Simulation summary

When a neutral Ta interstitial in TaMo3S7Te in P3m1 (36-atom cell, from the pure elements) is calculated with PET-OMat-S (machine-learned potential) (remark: doubtful: it includes the strain energy of another functional's geometry), the energy of formation is 1.5 eV.
When v_Cu[0] (next to 10 Cu and 2 Zn) in cubic Cu7Zn in Fm-3m (Cu-rich limit, 32-atom supercell) is calculated with PET-OMat-S (machine-learned potential), the energy of formation is 1.0 eV.
When v_Cu[0] (site 2 of 3) in orthorhombic Pt6AuCu5 in Immm (pure-element reservoirs, 36-atom supercell) is calculated with BEEF-vdW (remark: doubtful: it includes the strain energy of another functional's geometry), the energy of formation is 1.1 eV.
When Si_i[0] in tetragonal Ge3Si in I-42d (Ge-rich limit, 64-atom supercell) is calculated with DFT (PBEsol) (remark: doubtful), the energy of formation is 3.3 eV.
We ran DFT (PBEsol) on a neutral P vacancy (4-fold site) in Y2Ni4CuP3 in P-4m2 (40-atom cell, from the pure elements) and found that its energy of formation is 3.9 eV.
We ran rev-vdW-DF2 on Mo_Ta[0] in trigonal TaMo2Se2Te4 in P3m1 (pure-element reservoirs, 36-atom supercell) and found that its energy of formation is 0.5 eV.
When v_Ta[0] (site 4 of 4) in monoclinic Hf3Ta4NbC8 in Cm (pure-element reservoirs, 48-atom supercell) is calculated with HSE06 hybrid DFT (remark: doubtful: it includes the strain energy of another functional's geometry), the energy of formation is 5.0 eV.
When Pb_Se[0] (next to 6 Pb) in orthorhombic Pb4SnS3Se2 in Imm2 (pure-element reservoirs, 30-atom supercell) is calculated with DFT (PBEsol), the energy of formation is 2.9 eV.